{"formula": "GaN", "case": "complex formed by an In substitutional on Ga and a F substitutional on N, charge +1, spin 1/2, about Cs symmetry, nucleus: Ga with 4 N at 1.93 to 1.97 Å, 5.52 Å from the atom with the most spin, mean of 2 alike", "xc": "r2SCAN on HSE06 geometries", "remark": "this charge is never the stable one; the isotropic part lacks core polarization; in a test radical the isotropic part was over 25% off the all-electron value", "Fermi contact term for ⁶⁹Ga [MHz]": 23.8, "⁶⁹Ga anisotropic hyperfine parameter b (A∥ = a + 2b) [MHz]": 1.20}
{"formula": "β-Ga2O3", "case": "complex formed by a Li interstitial defect and a Ca substitutional on Ga, charge +1, spin 1/2, on the Ga site with 6 O at a mean 2.00 Å, about C1 symmetry, nucleus: Ga with 6 O at 1.94 to 2.07 Å, 2.07 Å from the atom with the most spin", "xc": "r2SCAN on HSE06 geometries", "remark": "the isotropic part lacks core polarization; in a test radical the isotropic part was over 25% off the all-electron value", "Fermi contact term for ⁶⁹Ga [MHz]": -44.0, "⁶⁹Ga anisotropic hyperfine parameter b (A∥ = a + 2b) [MHz]": -0.55}